Simulation summary

## CuPdV2 (P4/mmm), neutral copper vacancy (Vac_Cu), 32-atom cell
LDA results
density of states within about 0.4 eV of the Fermi energy: 1.088 states/eV per atom